Simulation summary

Calculations on A15 Mo3Ir with optB86b-vdW yield a mean density of states in a window of roughly ±0.4 eV centred on EF of 1.107 states/eV per atom.
With OFR2, we obtain for Ca1 La1 Ru2 Sn2 (P4mm) a mean density of states in a window of roughly ±0.4 eV centred on EF of 0.569 states/eV per atom.